| crystal | space group | system | theory | remark | result |
|---|---|---|---|---|---|
| a-In-Zn-O (cation ratio In:Zn = 1:2) | - | In atom (with a share of the trapped electrons; neighbours O at 2.14, 2.16, 2.27 and 2.35 Å; nearest metal Zn at 2.67 Å; 1.74 Å from the defect) at an O vacancy (charge 0; the missing O was bonded to 2 In and 1 Zn; nearest metals Zn at 1.6 Å, In at 1.7 Å, In at 1.8 Å, In at 3.3 Å and Zn at 3.6 Å) | HSE06 ΔSCF on r²SCAN geometries | not checked against measurements; a learned potential made the glass | In 3d binding energy relative to the average for indium in the defect-free film -0.02 eV |
| clean Pt(111) | - | ordered monolayer of the sulfonic acid C6H6O3S (R-SO3H → RSO3* + ½ H2, R = phenyl) | r²SCAN+rVV10 on rev-vdW-DF2 geometries | this kind of calculation missed its lab check; at one density or more, includes a rearrangement of the surface | grafting density σ with minimum energy per molecule (σ = 3.75, 4.28 or 5) 5.00 molecules/nm² |
| H-saturated Si(100)-2×1 (two H per dimer, one on each Si) | - | reaction Si-H* + MgCp2 → Si-C5H5* + MgH(C5H5) (ligand's swap with surface hydrogen), 1.18 nm² cell | r²SCAN+rVV10 | not checked against measurements | E(TS) − E(adsorbed reactants) 1.65 eV; energy of the activated complex with the isolated reactants taken as zero 1.14 eV; ΔE‡_rev (adsorbed products → TS) 0.23 eV; overall activation energy (maximum energy increase from any state to any later state, including desorption) 1.75 eV |
| thermal ALD of ZrAl3 on Al-terminated D023-ZrAl3(110) from Zr(N(CH3)2)3Cp, then AlCl3, then H2 | - | doses: 10 Pa for 2 s then 100 Pa for 10 s then 100 Pa for 10 s, with 5 s purges | a mean-field microkinetic model on r²SCAN+rVV10//rev-vdW-DF2 (worse than guessing on published processes) | this model missed its lab check; the model has no sink for the precursor's carbon, so any that stays limits growth; no growth of ZrAl3, with solid AlN favoured; that may be false, as this functional puts deposition too far uphill | net GPC (Al, 300 °C) -0.026 atoms/nm²; net GPC (Zr, 300 °C) 0.00 atoms/nm²; net GPC (Al, 400 °C) -0.41 atoms/nm²; net GPC (Zr, 400 °C) -0.14 atoms/nm² |
| clean Ta(110) | - | ordered monolayer of the alkyne C14H26 (R-C≡CH → RCC* + ½ H2, R = dodecyl), 4.35 molecules per nm², 1 per cell | rev-vdW-DF2 | this kind of calculation missed its lab check | ML thickness (top atom of uncoated substrate to top atom of film, leaving out H) 14.1 Å |
| bare beta-Si3N4 (0001) | - | band of the symmetric N-C stretch of CH3 bonded to N (mixed with the rock of CH3 bonded to N; Si-N stretch of N bonded to two C and Si; one mode per cell) at the reacting site after the step SiMe3(NMe2) → SiMe3* + NMe2*, 1.5 nm² cell | rev-vdW-DF2 | not checked against measurements; the product may have lower forms | integrated IR absorption intensity per cell, polarised along the surface normal 33 km/mol |
| a-InGaZnO (In:Ga:Zn = 1:1:2) | - | In atom (bonded to 5 O; 2.80 Å from the defect) at an O vacancy holding one H (charge +1; as H on metal; the missing O was bonded to 1 In and 2 Zn; nearest metals Zn at 1.9 Å, Zn at 1.9 Å, In at 2.8 Å, Ga at 3.2 Å and Ga at 3.4 Å) | r2SCAN | such values missed their lab check, which had only other elements; a learned potential made the glass | C_Q (e²qQ/h) of ¹¹⁵In -421 MHz; EFG asymmetry parameter η 0.30 |
| initially bare ZrN(100), after replacing 1.2 N per nm² by 2 O each | - | reaction N(surface) + O2(g) → 2 O(surface) + 1/2 N2(g), 0.84 nm² cell | r²SCAN+rVV10 | not checked against measurements | average ΔE of reaction over the coverage range from zero to the present coverage -5.88 eV |
| clean Ru(0001) | - | band of the symmetric W-C stretch of C bonded to O and W (one mode per cell) at the reacting site before the step W(CO)5* → W(CO)4* + CO* (earlier: W(CO)6 dissociates at its bond to CO), 1.0 nm² cell | r²SCAN+rVV10 | not checked against measurements | integrated IR absorption intensity per cell, polarised along the surface normal 5.6 km/mol |
| Sc,Mo-codoped polar orthorhombic ZrO2 (Pca2₁) with 12.5% Sc and 6.25% Mo on the cation sites | - | stress-free, one quasi-random Zr26Sc4Mo2O64 cell | HSE06 | not checked against measurements; uncertain, as one strain is very soft | K_VRH 150 GPa; G_H 82 GPa |
| (CH3)3CNH2 adsorbed on the Hf/N-terminated HfN(100) surface | - | - | r²SCAN+rVV10//rev-vdW-DF2 | the same calculation in rev-vdW-DF2 missed its lab check | adsorption energy (negative values indicate binding) -1.45 eV; energy of formation from CH4(g), NH3(g) and H2(g) 1.48 eV |
| gallium dangling bond back-bonded to three N atoms with an O atom added, near the interface of Al2SiO5 on GaN(0001) | - | 0.8 Å into the GaN from interface 1, the Ga face, (0001), of GaN against Al2SiO5 | r2SCAN | one site in one model; the site was built around H, so may be tight; a lower structure may be missing; the passivant also bonds to other atoms; not checked against measurements | E_bind of O (isolated-atom reference, positive = stable against loss of the atom), same charge +1 with and without the atom 2.29 eV; O binding energy E_b (free-atom reference, E_F at the GaN VBM, positive = bound) 2.29 eV |
| H-Ge(111) surface with each top Ge atom singly terminated | - | etch step (*Ge)SiBr3 + HF(g) → *GeH + SiBr3F(g) (HF breaking the last Si-Ge back bond), 1.25 nm² cell | HSE06-D3(BJ)//r²SCAN+rVV10 | its k-points omit Γ, so the gap may be too wide | calculated E_gap (thin slab, incl. surface states, before reaction) 1.82 eV; energy of the highest occupied state of the initial slab, referenced to vacuum -5.15 eV; LUMO level of the slab before the etch step (E_vac = 0) -3.33 eV; calculated thin-slab bandgap (transition state, surface states included) 1.83 eV; calculated band gap E_g of the thin slab after reaction (surface states included, any gas-phase product removed) 1.82 eV; vacuum-aligned highest occupied level of the product slab, free of gaseous products -4.87 eV |
| interstitial Rh in amorphous Hf2Si2O5N2 | - | mean over cells' lowest sites | HSE06 on r²SCAN geometries | not checked against measurements; a learned potential made the glass | (2+/1+) thermodynamic transition level above the valence band edge 1.66 eV; (1+/0) thermodynamic transition level above the valence band edge 2.43 eV; acceptor ionization energy (0/1-) 2.59 eV |
| clean InP(111)A-2×2 | - | reaction CCl4(g) → CCl3* + Cl* (dissociative adsorption; CCl3 goes to the P atom and Cl to the In atom) at two bonded surface atoms (bare In and bare P), 1.80 nm² cell | r²SCAN+rVV10 | not checked against measurements | adsorption energy prior to reaction, negative for binding -0.48 eV; reaction energy relative to the separated reactants -1.15 eV |
| bare zinc-blende ZnS(110) | - | surface Zn atom (bonded to 3 S, and to O of the adsorbate; 0.3 Å below the adsorbate-free surface's top heavy atom) beside intact adsorbed MeOH, coverage 0.82 per nm² | PBEsol ΔSCF on r²SCAN+rVV10 geometries | its lab check passed, but had no case like this; its calibration, in a metal, may not carry over | binding energy E_b of the zinc 2p3/2 level with respect to the vacuum level of the surface without adsorbates (calibrated to one measured line) 1027.05 eV |
| a-In-Ga-O (cation ratio In:Ga = 2:1) | - | O atom (bonded to 4 In; 3.29 Å from the defect) at an O vacancy (charge +2; the missing O was bonded to 1 In and 2 Ga; nearest metals Ga at 2.1 Å, Ga at 2.2 Å, In at 2.3 Å, Ga at 3.2 Å and In at 3.5 Å) | r2SCAN | such values missed their lab check; a learned potential made the glass | ¹⁷O quadrupole coupling C_Q (eQV_zz/h) 1.80 MHz; EFG asymmetry parameter η 0.78 |
| bixbyite In2O3 | #206 | N_O, charge +2, spin 1/2, about C1 symmetry, nucleus: O with 4 In at 2.16 to 2.23 Å, 2.71 Å from the atom with the most spin | HSE06 | - | oxygen-17 hyperfine interaction tensor eigenvalue closest to zero -7.42 MHz; ¹⁷O HFC principal value A_ii (second largest in magnitude) -7.89 MHz; principal component of A(¹⁷O) with the largest absolute value -31.1 MHz; core-polarization contribution to the ¹⁷O isotropic hyperfine coupling constant 6.29 MHz |
| non-polar orthorhombic (Pbcn) Hf0.75Zr0.25O2 with Gd on 6.25% of the cation sites and compensating vacancies on 1.56% of the O sites | - | stress-free, one quasi-random Hf23Zr7Gd2O63 cell | PBEsol | not checked against measurements | shortest edge length of the pseudo-cubic unit cell 4.973 Å; length of the middle pseudocubic axis 5.213 Å; longest pseudocubic lattice constant 5.697 Å |
| bilayer of GaSe-type GaInS2 (S-In-Ga-S from the bottom) on GaSe in AbbA CbbC stacking | - | sites lettered from the bottom, anions in capitals, strained to a common lattice | HSE06 on r²SCAN+rVV10 geometries | not checked against measurements | calculated energy gap 1.96 eV |
| quartz (SiO2) | #154 | (Li_i + N_O) complex, charge -1, spin 1/2, about C1 symmetry, nucleus: O with 2 Si at 1.60 to 1.74 Å and 1 Li at 1.85 Å, 1.74 Å from the atom with the most spin | r²SCAN on HSE06 geometries | this charge is never the stable one; in a test radical the isotropic part was over 25% off the all-electron value | isotropic hyperfine parameter a for ¹⁷O -177 MHz; ¹⁷O anisotropic HFCC A_aniso (A∥ = A_iso + 2A_aniso) -13.9 MHz |
| zircon-type ZrSiO4 | - | (Vac_Zr + F_O) complex, charge -1, atom: F with 1 Si at 1.62 Å and 1 Zr at 2.45 Å, part of the defect | PBEsol ΔSCF on r²SCAN geometries | such values missed their lab check, which had only other elements | F 1s BE shift referenced to the fluorine-on-oxygen defect with charge +1 -1.59 eV |
| Sc/H co-substituted polar orthorhombic HfO2, Sc at 6.25% of the cation sublattice and H at 3.12% of the anion sublattice | - | stress-free, one quasi-random Hf30Sc2O62H2 cell | LDA | not checked against measurements | K_VRH 232 GPa; G_H 115 GPa |
| tetragonal (P42/nmc) ZrO2 with Ho on 18.8% of the cation sites and compensating vacancies on 4.69% of the O sites | - | stress-free, one quasi-random Zr26Ho6O61 cell | r2SCAN | not checked against measurements; the tetragonal cell has distorted in this method; nearer to cubic than to tetragonal; 4f levels left out | calculated energy gap (counting any defect levels) 4.28 eV |
| wurtzite AlN | - | (Zr_Al + Hf_Al) complex, charge 0, spin 1, about Cs symmetry, nucleus: Al with 4 N at 1.87 to 1.92 Å, 4.67 Å from the atom with the most spin | DD-PBE0 on HSE06 geometries | the ground state is unsure | ²⁷Al quadrupolar coupling constant -4.44 MHz; spin-up minus spin-down electron count in the atom's Voronoi cell 0.010 electrons |
| Mn substituting for Mo at the coincidence interface of tetragonal MoSi2(110) with β-Si3N4(0001) | - | one solute atom per 0.53 nm², matched at 3:1 surface cells, rotated by 29.9°, Si3N4 strained by 3.1% and 2.8% | PBEsol | not checked against measurements; an idealized interface, with no sites tried inside the Si3N4 | solute binding energy at the most stable site relative to a substitutional site in bulk MoSi2, negative if bound -1.87 eV |
| a-InGaZnO (In:Ga:Zn = 3:1:1) | - | O atom (neighbours Ga at 1.84 Å (which has 4 O), In at 2.12 Å (5 O), In at 2.13 Å (6 O), In at 2.47 Å (6 O); 2.4 Å from the defect) at an O vacancy holding one H (charge +1; as H on metal; the missing O was bonded to 3 In; nearest metals In at 2.0 Å, In at 2.1 Å, In at 2.3 Å, Zn at 2.8 Å and Ga at 3.3 Å) | HSE06 on r²SCAN geometries | such values missed their lab check; a learned potential made the glass; includes a lasting rearrangement of the glass; the sign means little, as η is near 1 | ¹⁷O quadrupole coupling C_Q (eQV_zz/h) 2.26 MHz; EFG asymmetry parameter η 0.93 |
| a-InGaZnO (In:Ga:Zn = 1:4:1) | - | O atom (bonded to 3 Ga; 2.80 Å from the defect) at an O vacancy holding one H (charge -1; as H on metal; the missing O was bonded to 1 In, 2 Ga and 1 Zn; nearest metals Ga at 1.7 Å, Zn at 2.1 Å, In at 2.3 Å, Ga at 2.6 Å and Ga at 3.4 Å) | HSE06 on r²SCAN geometries | such values missed their lab check; a learned potential made the glass; metals trap two of the electrons, and in HSE06 such forms are almost never as stable as charge +1; includes a lasting rearrangement of the glass | ¹⁷O quadrupole coupling C_Q (eQV_zz/h) 6.37 MHz |
| monoclinic HfO2 | #14 | (Vac_O + N_O) complex, on the O site with 4 Hf neighbours at a mean 2.20 Å and the O site with 4 Hf neighbours at a mean 2.20 Å, net spin 0 μB at charge -1 and 1 μB at charge -2, in a metastable form at charge -2 | HSE06 | the pair isn't bound at some charges; from an extrapolated curve; such barriers missed their lab check, and real ones can be far lower | Marcus barrier height for electron trapping at the defect with charge -1 0.15 eV |
| BaF2 | #225 | fluorite-type structure, in tension along [110], other stresses relaxed | r2SCAN | past the first instability in r2SCAN | lateral strain normal to both the tensile axis and [001] at 17.5% elongation -4.1 %; lateral strain normal to both the tensile axis and [001] at 20% elongation -4.4 %; lateral strain normal to both the tensile axis and [001] at 22.5% elongation -4.8 %; lateral strain normal to both the tensile axis and [001] at 25% elongation -5.1 %; lateral strain normal to both the tensile axis and [001] at 27.5% elongation -5.3 %; lateral strain normal to both the tensile axis and [001] at 30% elongation -5.6 % |
| elementary step AlI3* → AlI2* + I* on the Al-terminated (110) surface of Al3Ti at a preadsorbed Al coverage of 17.1 nm⁻² | - | 1.4 nm² cell | r²SCAN+rVV10//rev-vdW-DF2 | the same calculation in rev-vdW-DF2 missed its lab check on clean surfaces' barriers; the surface itself rearranges; the top lies below the separated reactants or products | activation energy (E_a) relative to the adsorbed reactant state -0.06 eV |
| neutral Sc–N bond hydrolysis in Sc(OH)F(H2O)–NHSc(OH)2(H2O) (ScN cluster model) in water | - | 3 further explicit waters, in pure water, hydrolysis | r²SCAN-D4/SMD//B3LYP-D4 | this method missed its lab check; includes the metal's uptake of water; the metal may hold too few waters; forms with a further bridge, which can be much lower, were left out | complexation free energy at 25 °C (reactant complex minus separated reactants) -73.3 kJ mol⁻¹; relative free energy of the transition state with respect to the separated reactants, Sc-N scission and H transfer at 25 °C -32.1 kJ mol⁻¹; ΔG(separated reactants → product complex) at 25 °C -138.7 kJ mol⁻¹ |